DFT results

CH2 on S's site in free-standing monolayer 2H-WS2
functional: HSE06
remark: not checked against measurements
formation energy when neutral (from graphite, H2 gas and α-S): 2.11 eV

Re on Mo's site beside an adatom of H in free-standing monolayer 2H-MoS2
functional: rev-vdW-DF2
remark: a lower bound, as the guest's own compounds aren't counted; not checked against measurements
E^f[X⁰] in the Mo-rich limit, with μ(Re) from hcp Re and μ(H) from H$_2$(g): 2.65 eV
E^f[X⁰] in the S-rich limit, with μ(Re) from hcp Re and μ(H) from H$_2$(g): -0.03 eV

Pd on Mo's site in free-standing monolayer 2H-MoSe2
functional: r2SCAN+rVV10
remark: not checked against measurements
neutral formation energy relative to fcc Pd and bcc Mo: 3.99 eV

I_Se defect in a free-standing 2H-WSe$_2$ monolayer
functional: r2SCAN+rVV10
remark: a lower bound, as the guest's own compounds aren't counted; not checked against measurements
E$_f$(q = 0), W-rich, μ_I = μ(solid I): 1.68 eV
E$_f$(q = 0), Se-rich, μ_I = μ(solid I): 2.49 eV

CH on Se's site in free-standing monolayer 1T-PtSe2
functional: HSE06
remark: a hybrid suits the metal reservoir poorly; not checked against measurements
formation energy when neutral (from graphite, H2 gas and solid Se): 3.36 eV

Al_S point defect in suspended monolayer 1T-SnS$_2$
functional: r2SCAN+rVV10
remark: the same atoms are lower as another defect; a lower bound, as the guest's own compounds aren't counted; not checked against measurements
neutral dopant formation energy in Sn-rich conditions with fcc Al as the dopant reference: 2.74 eV
neutral dopant formation energy in S-rich conditions with fcc Al as the dopant reference: 3.43 eV

freestanding monolayer 2H-MoTe$_2$ with NO at the Te site
functional: r2SCAN+rVV10
remark: not checked against measurements
formation energy when neutral (from N2 gas, O2 gas and solid Te): 0.12 eV

Sn on Ga's site in free-standing monolayer GaS
functional: rev-vdW-DF2
remark: not checked against measurements
formation energy when neutral (from α-Sn and solid Ga): 1.82 eV

Cd on Ga's site in free-standing monolayer GaSe
functional: r2SCAN+rVV10
remark: a lower bound, as the guest's own compounds aren't counted; not checked against measurements
defect formation energy in the neutral charge state, Ga-rich limit, hcp Cd reference: 1.25 eV
defect formation energy in the neutral charge state, Se-rich limit, hcp Cd reference: -0.01 eV

Sb on In's site in free-standing monolayer InSe
functional: HSE06
remark: a lower bound, as the guest's own compounds aren't counted; not checked against measurements
E$_f$(q = 0), In-rich, μ_Sb = μ(solid Sb): 2.16 eV
E$_f$(q = 0), Se-rich, μ_Sb = μ(solid Sb): 0.87 eV

an adatom of O on free-standing monolayer WSi2N4
functional: r2SCAN+rVV10
remark: not checked against measurements
E^f[D^0] with O$_2$(g) as the reservoir: 0.46 eV

H_ad on free-standing ML phosphorene
functional: rev-vdW-DF2
remark: not checked against measurements
E^f[D^0] with H$_2$(g) as the reservoir: 0.90 eV

C on B's site in free-standing monolayer h-BN
functional: rev-vdW-DF2
remark: not checked against measurements
formation energy when neutral (from graphite and α-B): 4.31 eV

Nb on Hf's site beside a vacancy of S in free-standing monolayer 1T-HfS2
functional: rev-vdW-DF2
remark: depends on the cell's size; a lower bound, as the guest's own compounds aren't counted; not checked against measurements
energy of formation when neutral, hafnium-rich, taking niobium from its bcc crystal: 2.80 eV
energy of formation when neutral, sulfur-rich, taking niobium from its bcc crystal: 0.44 eV